Task: estimate the r2SCAN+rVV10 result for Hg3Zn3Se4S2 (C2, No. 5).
Answer: bulk modulus 46 GPa

Task: estimate the DFT (r2SCAN) result for the manganese cobalt silicide Mn4Co5Si4 (P-43m, No. 215).
Answer: net magnetization 0.6 μB/atom